First-principles data

Calculations on the monoclinic Sn$_2$SiGe$_3$(010) surface (space group Cm) (6.3 Å thick hydrogen-passivated film) with PBEsol+D3(BJ) yield an electron affinity (EA) of 3.46 eV.
With GGA-PBE, we obtain for the tetragonal MgZnO$_2$(110) surface (space group P4/mmm) (slab thickness = 6.4 Å) an electron affinity (EA) of 3.46 eV.